| Formula | Space group | measured | Functional | Remark | Calculated band gap [eV] |
|---|---|---|---|---|---|
| Ba2GeTe2F2 | P-4m2 | - | HSE06 | - | 1.04 |
| Rb₃AcBi₂S₆ | C2/m, #12 | - | r2SCAN+rVV10 | - | 2.65 |
| KNaMnSi₄O₁₀ | P1̄, #2 | - | HSE06 | - | 4.18 |
| Ag3Cr3TiS8 | Cm | - | HSE06 | - | 1.54 |
| C₆H₉N₃O₅ | P1̄, #2 | - | HSE06 | - | 3.97 |
| Sc₄GaN₃ | P6₃/mmc, #194 | - | HSE06 | - | 0.00 |
| ScHfNiRu | F4̄3m, #216 | - | r²SCAN | - | 0.00 |
| SmAsO₄ | I4₁/a, #88 | - | HSE06 | 4f levels left out | 6.17 |
| Ce4Sb3 | I-43d | band gap = 0 eV (Th3P4 type, a metal, no gap) | r2SCAN+rVV10 | - | 0.00 |
| HgIn2ZrBr6 | R3 | - | HSE06 | - | 2.50 |
| K₄As₂O₇ | C2/c, #15 | - | HSE06 | - | 5.48 |
| Rb₂NaCrBr₆ | Fm3̄m, #225 | - | r2SCAN+U+rVV10 | - | 1.87 |